Q: What does r²SCAN+rVV10 on r²SCAN geometries give for amorphous HfAl2O5 with one added Ru atom (charge state q = +1, electron chemical potential at midgap, average over the cells' most stable sites) (remark: not checked against measurements; a learned potential made the glass; the glass settled further in some cells)?
A: The solution energy with respect to elemental bulk Ru is 3.08 eV and the insertion energy relative to an isolated Ru atom is -3.59 eV.